{"formula": "clean, distorted cubic TaN(100) surface", "case": "surface Ta atom (bonded to 5 N, and to N of the adsorbate; 0.6 Å below the adsorbate-free surface's top heavy atom) beside intact adsorbed HNMe2, coverage 0.65 per nm²", "xc": "r²SCAN+rVV10", "remark": "the thin slab distorts; the surface is metastable, as it has a lower form", "Ta-N bond length (min) [Å]": 2.22, "longest Ta–N bond [Å]": 2.27, "Ta–N(ads) bond length [Å]": 2.34}